CrB-type HfAl (temperature: 300, mass of: Al, mass: 90.0) was studied in Boltzmann equation in r2SCAN, with Al's mass set to 90, where its average phonon linewidth-to-frequency ratio at 300 K from the r2SCAN Boltzmann transport equation with the mass of one element modified equals 0.70 %, its coherence fraction κ_C/(κ_P + κ_C) at 300 K from r2SCAN BTE calculations with one element's mass modified equals 1.00 %, its four-phonon contribution to the total scattering rate of heat-carrying phonons at 300 K with one element's mass modified (BTE, r2SCAN) equals 6.0 % and its phonon mean free path at 50% cumulative lattice thermal conductivity at 300 K (BTE, r2SCAN, one element's mass changed) equals 26.2 nm.